Computed values

At the PBE level, Al1 As1 Ga1 N1 (P-6m2) shows a volume per atom of 17.2 Å³/atom.
At the r2SCAN level, Lu1 O3 Y1 (P-3m1) shows a computed VBM–CBM gap of 4.81 eV.
According to revPBE, Ag1 W3 (Cmmm) (under 3 GPa) has a DOS within ~0.2 eV of EF of 0.598 states/eV per atom and an average band velocity magnitude at EF of 5.478 10⁵ m/s.
According to PBEsol, Hf1 O6 Pb1 Sr1 Ti1 (Pmm2) (uniaxial strain ∥ [100]: -3.6%) has an average electron effective mass of 0.83 m_e.
According to PBE, O3 Pr1 Ti1 (R-3c) ((0001) plane strained biaxially by -1%) has a volume per atom of 12.1 Å³/atom.
At the GFN1-xTB (tight binding) level, As3 In4 Sb1 (P3m1) shows a volume per atom of 29.6 Å³/atom.
According to LDA, ScGe2SbSe5 (P3m1) has a computed VBM–CBM gap of 0.43 eV.
At the PBEsol level, Au2 Cl6 Cs1 Li1 (I-4m2) (under 3 GPa) shows a computed VBM–CBM gap of 0.00 eV.